At the r2SCAN level, TaIrSi (F-43m) (remark: without LO-TO splitting) shows a highest Γ-point phonon frequency of 286 1/cm.

At the r2SCAN+U level, CaV4O9 (P4/n) (at 300 K) shows a median mean free path of heat carriers of 45 nm, a κ-weighted median phonon speed of 3.3 km s⁻¹ and a τ_median of heat-conducting phonons of 11 ps.

According to r2SCAN+rVV10 and r2SCAN, hexagonal zinc indium sulfide (P-3m1, no. 164) has a frequency of the most intense IR-active phonon of 246 1/cm, a highest infrared intensity among the vibrational modes of 676 km/mol, a sum of infrared (IR) band intensities of 2086 km/mol and a wavenumber of the highest-lying longitudinal polar phonon of 397 1/cm.

According to r2SCAN+SOC, holes in trigonal CaInAlF6 (calcium indium aluminum fluoride) (P312, no. 149) has a (PF/τ)_max (300 K) of 13 ×10¹⁰ W/(m K² s), a (PF/τ)_max (600 K) of 24 ×10¹⁰ W/(m K² s) and a (PF/τ)_max (900 K) of 25 ×10¹⁰ W/(m K² s).

According to r2SCAN+rVV10, orthorhombic La3AlS6 (lanthanum aluminum sulfide) (Cmc2_1, no. 36) (T = 600 K) has a lattice contribution to the thermal conductivity parallel to a of 1.7 W m-1 K-1, a κ_ph ∥ b of 1.5 W m-1 K-1 and a phonon thermal conductivity parallel to c of 2.0 W m-1 K-1.

At the r2SCAN level, Sr6YGa(BO3)6 (R-3) shows a lattice vibrational free energy at 50 K of 88 meV atom⁻¹, a lattice vibrational free energy at 100 K of 86 meV atom⁻¹, a lattice vibrational free energy at 200 K of 77 meV atom⁻¹, a lattice vibrational free energy at 298 K of 61 meV atom⁻¹, a lattice vibrational free energy at 600 K of -19 meV atom⁻¹ and a lattice vibrational free energy at 1000 K of -178 meV atom⁻¹.

According to r2SCAN+rVV10, monoclinic Mg2CdSe3 (magnesium cadmium selenide) (Cc, no. 9) has a lattice vibrational free energy at 50 K of 31 meV atom⁻¹, a lattice vibrational free energy at 100 K of 26 meV atom⁻¹, a lattice vibrational free energy at 200 K of 4 meV atom⁻¹, a lattice vibrational free energy at 298 K of -28 meV atom⁻¹, a lattice vibrational free energy at 600 K of -169 meV atom⁻¹ and a lattice vibrational free energy at 1000 K of -415 meV atom⁻¹.

At the r2SCAN level, orthorhombic silver gallium sulfide (remark: signs depend on the cell's orientation) shows a nonlinear optical coefficient d33 of -19.8 pm/V, a nonlinear optical coefficient d31 of 7.21 pm/V and a nonlinear optical coefficient d32 of 6.91 pm/V.

At the r2SCAN level, monoclinic Ca2BiScO6 (calcium bismuth scandium oxide) (P2_1/c, no. 14) (T = 300 K) shows a median mean free path of heat carriers of 42 nm, a κ-weighted median phonon speed of 3.3 km s⁻¹ and a τ_median of heat-conducting phonons of 8.7 ps.

At the r2SCAN level, cubic Cu15Si4 (copper silicide) (I-43d, no. 220) shows a max. phonon frequency of 330 1/cm, an average phonon frequency ⟨ω⟩ of 186 1/cm, a Debye temperature Θ_D based on the mean phonon frequency ⟨ω⟩ of 357 K, a width of the widest forbidden frequency range between phonon bands of 24 1/cm, a ZPVE of 34.6 meV atom⁻¹ and a heat capacity per unit mass at constant volume and 298 K of 0.412 J/(g K).

According to r2SCAN+SOC, holes in monoclinic Ba(ClO3)2·H2O (C2/c, no. 15) (remark: The holes are so heavy that they may hop rather than move in bands, which the calculation assumes) has a Seebeck coefficient α for a doping density of 1e+18/cm³ at 300 K of 764 μV/K, a Seebeck coefficient α for a doping density of 1e+19/cm³ at 300 K of 566 μV/K, a Seebeck coefficient α for a doping density of 1e+20/cm³ at 300 K of 367 μV/K and a Seebeck coefficient α for a doping density of 1e+21/cm³ at 300 K of 168 μV/K.

According to HSE06, MoO3 (Pnma) has an ion-clamped dielectric constant of 4.84, an optical index n of 2.20, a birefringence of 0.429, a reflectivity below the band gap of 0.141 and an electronic part of the polarisability (α_el) of 7.40 Å³ per formula unit. Experiment gives MoO3 (Pnma) an electronic permittivity of 5.31 and a refractive index of 2.3.